Computed values

crystal & symmetry & functional & bulk modulus [GPa] \\
\hline
Ca5 Mg1 S2 Te4 & C2/m & SevenNet-l3i5 (machine-learned potential) & 42 \\
Zr3NbCu2 & P4/mmm & PET-MAD-S 1.6 (machine-learned potential) & 107 \\
Al3 As8 Ga1 In6 P2 & C2 & MACE-MPA-0 (machine-learned potential) & 63 \\
Ge3 Pb1 Si2 & C222₁ & PBEsol & 64 \\
Al3 As1 In1 P2 Sb1 & Cm & r²SCAN & 71 \\
Au1 Cu4 Mg2 Zn2 & Imm2 & SevenNet-l3i5 (machine-learned potential) & 94 \\
Bi2 In1 O6 Sc1 & R3 & PBEsol & 106 \\
Sb1 Zn2 Zr1 & I4̄m2 & PBEsol & 106 \\
Pt2 Rh1 Sc1 & C2/m & r²SCAN & 216 \\
Se3 Sr1 & P4̄2₁m & PET-OMat-S (machine-learned potential) & 33 \\
Au1 O4 P1 & C2/c & PBEsol & 30 \\
Al1 Ga1 In2 Se6 & P1 & PBEsol & 29 \\
La4 N2 S1 Se2 & C2/m & PBEsol & 61 \\
Cd1 S2 Se3 Zn4 & Imm2 & PET-OMat-S (machine-learned potential) & 57 \\
Rh5 W4 Zn1 & P4/mmm & PBEsol & 288 \\
Al4 Mn1 & I4/m & MACE-MPA-0 (machine-learned potential) & 90 \\
O6 Pd2 Zr1 & P3̄1m & PBEsol & 214 \\
Ag1 Bi2 Cu3 O6 & P2₁/c & SevenNet-0 (machine-learned potential) & 104 \\
Cd5 Se3 Te3 Zn1 & Pm & Stillinger-Weber (force field) & 50 \\
Ag3 Cu1 Zn4 & R3̄m & PBEsol & 116 \\
Au2 Sn2 Sr1 & P2₁/m & PBEsol & 71 \\
Cd3 Cu6 Ga2 Mg1 & P3m1 & SevenNet-l3i5 (machine-learned potential) & 103 \\
Mo2RhCo & Pmmm & PET-OMat-S (machine-learned potential) & 250 \\
Mo3 Nb1 & Immm & r²SCAN & 249 \\
Ba1 Ca1 O8 Y4 & F4̄3m & PBEsol & 115 \\
Cr1 N4 Ta4 W3 & I4mm & HSE06 & 344 \\
Fe5 Mn1 Ni4 & P4/mmm & MEAM (force field) & 173 \\
Al2 Cu1 Pt1 Ru2 & Cmmm & MACE-MPA-0 (machine-learned potential) & 208 \\
Ge4 La3 Pt2 & C2/m & HSE06 & 92 \\
Al3 Cu1 Ti2 & P6₃/mmc & PBEsol & 126 \\
Cu3 Pd1 Ta6 & Amm2 & EAM (force field) & 136 \\
Hf2 N4 Nb1 Zr1 & R3̄m & PBEsol & 288 \\